crystal, system, functional, remark, result
adsorbate-free Rh(111), "band of the skeletal bend at CH bonded to two C and Ru (mixed with the skeletal bend at Ru bonded to five C and three Rh; bend of CH bonded to two C and Ru; the higher in wavenumber of 2 such; 2 modes per cell) at the reacting site after the step RuCp2 → Ru(C5H5)* + C5H5*, A_cell = 1.0 nm²", r2SCAN+rVV10, not checked against measurements; the product may have lower forms, IR intensity per cell with the field normal to the surface 0.4 km/mol
isolated W atom on free-standing monolayer 1H-MoS2 with one Nb-for-Mo substitution, -, RPBE on r2SCAN+rVV10 geometries, the same calculation in r2SCAN+rVV10 missed its lab check; the path crosses beside the opening, "ΔETS for atom permeation, referenced to the gas-phase atom -0.78 eV; energy difference between the penetration transition state and an adatom on the pristine sheet, positive if the transition state is higher 0.53 eV"